Calculated properties

Formula	Symmetry	System	Theory	Remark	Result
CdSe	P42/mnm	+2.4% shear strain between [110] and [001]	DFT-PBEsol	-	lowest optical phonon at the zone centre (negative if imaginary) 12.71 cm⁻¹
K2SnSTe2	P3m1	-	DFT-PBEsol	without LO-TO splitting	top optical phonon 219 cm-1
AlAsSiSe	P3m1	-1% uniaxial strain along [11-20]	HSE06+D3	-	calculated smallest direct gap 2.597 eV; energy relative to the unstrained cell 0.874 meV/atom; uniaxial stress, positive in tension -1.176 GPa
AgInTe2O8	C2/m	-	revTPSS	doubtful: the gap is so narrow that the bands may be crossed or inverted	calculated smallest direct gap 0.300 eV
HfNb2Mo	Immm	-	DFT-PBEsol	-	calculated band gap 0.0 eV
In2Ga2NSb3	P3m1	+1.2% shear strain between [11-20] and [0001]	r²SCAN+SOC	-	density of states within about 0.2 eV of the Fermi level 0.129 states/eV per atom
AgAuAl2O4	P-6m2	1 + 1 superlattice	PET-OMat-S (machine-learned potential)	-	mean lattice thermal conductivity at 300 K 31.73 W/(m K); lattice thermal conductivity across the c axis at 300 K 35.54 W/(m K); lattice thermal conductivity along the c axis at 300 K 24.13 W/(m K); mean lattice thermal conductivity at 300 K with a single isotope of each element 31.93 W/(m K)
La2Y2Ge2O	I4/mmm	-	DFT-PBEsol	without LO-TO splitting	top optical phonon 446 cm-1
Ba2La2NaAgS6	Amm2	-	DFT-r2SCAN	-	hole mass (harmonic mean over directions) 2.512 m_e; highest zone-centre vibration of the computed cell 309.8 cm⁻¹
Ni8AgAu	P2/m	-	SevenNet-0 (machine-learned potential)	-	transverse speed of sound in a polycrystal 2.134 km/s; elastic Debye temperature 309.0 K
Na2In4I3Cl3	C2	-	DFT-PBEsol	-	hole mass (harmonic mean over directions) 0.483 m_e; shear modulus (Hill average) 4.95 GPa; Young's modulus (Hill average) 13.61 GPa; highest zone-centre vibration of the computed cell 211.1 cm⁻¹; Poisson's ratio (Hill average) 0.376; longitudinal speed of sound in a polycrystal 2.361 km/s
Cd2HgS2Se	Imm2	-	SCAN+rVV10	-	energy of formation -0.6 eV/atom